First-principles data

crystal	space group	case	functional	result
CuPt-ordered Ga₂AsSb	-	under biaxial strain of +3% in the (0001) plane	r²SCAN	volume 27.0 Å³ per atom
SrFe₂SiP	I4mm, no. 107	-	PBEsol	density of states within about 0.2 eV of the Fermi level 0.704 states/eV per atom; shear modulus (Hill average) 72.48 GPa; Young's modulus (Hill average) 170.2 GPa; elastic constant C11 233.2 GPa; elastic constant C12 65.79 GPa; elastic constant C13 49.60 GPa